Calculated properties

Within r2SCAN+rVV10, Y-doped wurtzite GaN with Y on 41.7% of cation sites (relaxed lattice parameters and positions (zero stress), one Ga28Y20N48 SQS, no configurational averaging) is found to have a mean Born effective charge of Ga (perpendicular to c) of 2.74 e, a mean Born effective charge of Ga (along c) of 2.78 e, a mean Born effective charge of Y (perpendicular to c) of 3.16 e, a mean Born effective charge of Y (along c) of 3.40 e, a mean Born effective charge of N (perpendicular to c) of -2.92 e and a mean Born effective charge of N (along c) of -3.04 e. Sc-doped wurtzite GaN with Sc on 50% of cation sites ((0001) film, -1% epitaxial strain, one Ga24Sc24N48 SQS supercell) was studied in r2SCAN+rVV10, where its mean Born effective charge of Ga (perpendicular to c) equals 2.75 e, its mean Born effective charge of Ga (along c) equals 2.84 e, its mean Born effective charge of Sc (perpendicular to c) equals 3.06 e, its mean Born effective charge of Sc (along c) equals 3.28 e, its mean Born effective charge of N (perpendicular to c) equals -2.91 e and its mean Born effective charge of N (along c) equals -3.06 e. wurtzite GaN with Gd on 33.3% of the cation sites ((0001) film at -3% biaxial strain, one quasi-random Ga32Gd16N48 cell) was studied in r2SCAN+rVV10, where its mean Born effective charge of Ga (perpendicular to c) equals 2.68 e, its mean Born effective charge of Ga (along c) equals 2.82 e, its mean Born effective charge of Gd (perpendicular to c) equals 3.30 e, its mean Born effective charge of Gd (along c) equals 3.39 e, its mean Born effective charge of N (perpendicular to c) equals -2.89 e and its mean Born effective charge of N (along c) equals -3.01 e. Within r2SCAN+rVV10, monoclinic (P21/c) Hf0.5Zr0.5O2 with Ga on 12.5% of the cation sites and compensating vacancies on 3.12% of the O sites (clamped to the polar phase's (001) plane at -2% biaxial strain, in its own lowest orientation, one quasi-random Hf14Zr14Ga4O62 cell) is found to have a mean Born effective charge of Ga of 3.49 e, a mean Born effective charge of Hf of 5.11 e, a mean Born effective charge of Zr of 5.17 e and a mean Born effective charge of O of -2.55 e.